Computed values

HISS run on interstitial hydrogen close to the interface of amorphous Al2O3 with the (001) face of In2O3 in the bixbyite structure, 1.2 Å into the amorphous Al2O3 from interface 1, bonded to 1 O at charge +1, bonded to 2 In at charge -1 (remark: one site in one model; a metastable level in HSE06; its depth differs with its charge; the same calculation in HSE06 missed its lab check) finished: ε(0/-1) − E_VBM of bixbyite In2O3 = 2.31 eV